Calculated properties

[DFT (r2SCAN)] W₂IrRh [I4/mmm, No. 139]: formation enthalpy = -0.2 eV per atom
[hybrid DFT (HSE06)] ZrVO4F [C2/m]: computed energy band gap = 4.2 eV
[r2SCAN+SOC] ZrTe₂ (zirconium ditelluride) [C2/m, No. 12], (010) surface plane, 5.8 Å thin film: DOS within ~0.2 eV of EF = 0.468 states/eV per atom
[DFT-PBEsol] Mn₈Co [I4/mmm, No. 139] (remark: not the ground state; doubtful): cell volume per atom = 10 Å³ per atom
[GFN1-xTB (tight binding)] ordered Sn₀.₆Si₀.₂Ge₀.₂ [Imm2, No. 44]: cell volume per atom = 28 Å³ per atom
[hybrid DFT (HSE06)] Pt₅Pd₂Zn [C2/m, No. 12]: DOS within ~0.4 eV of EF = 0.698 states/eV per atom
[DFT (r2SCAN)] Mn2Pd5Cu [I4/mmm], Ni substituting for Cu, 1 in 4: DOS within ~0.4 eV of EF = 0.595 states/eV per atom, spin polarization around the Fermi energy = -23.54 %, cell spin magnetic moment = 37.96 Bohr magnetons, largest local magnetic moment (spin contribution) = 4.216 Bohr magnetons
[rMS-RPBEl] MgZr₂ScRu₂ [I4mm, No. 107] (remark: doubtful: it includes the strain energy of another functional's geometry): formation enthalpy = -0.4 eV per atom
[DFT (r2SCAN)] IrCoCu₂Al₆ [P3m1, No. 156], neutral Co-on-Al antisite defect (next to 6 Al, 3 Co and 3 Cu), simulation box of 40 atoms: average outward relaxation of the first-neighbor shell around the defect = -0.029 Å, max. displacement of host atoms = 0.057 Å
[hybrid DFT (HSE06)] V₄HfTiO₁₀ [Amm2, No. 38], neutral O vacancy (next to 2 Ti and 2 V), supercell size: 48 atoms, reference: pure elements: formation energy = 5.6 eV
[hybrid DFT (HSE06)] Ti₃Al₇ (110) surface [C2/m, No. 12], 7.5 Å thin film (remark: doubtful: it includes the strain energy of another functional's geometry): surface formation energy = 1.9 J m⁻²
[HSE12s] Hf₂ZrCoCu₂Al₃ [Amm2, No. 38]: computed energy band gap = 0.0 eV
[DFT (r2SCAN)] ScMo₅ [Cmmm, No. 65]: DOS within ~0.4 eV of EF = 0.602 states/eV per atom
[r2SCAN+SOC] Ta₃Pd (100) surface [Cmmm, No. 65], 3.4 Å thin film: DOS within ~0.2 eV of EF = 1.191 states/eV per atom
[DFT (r2SCAN)] Pd₄Bi₃ (101) surface [I4/mmm, No. 139], 3.5 Å thin film: surface formation energy = 0.7 J m⁻²
[DFT (r2SCAN)] LaRhAl₄Si₂ [P4/mmm, No. 123]: DOS within ~0.4 eV of EF = 0.284 states/eV per atom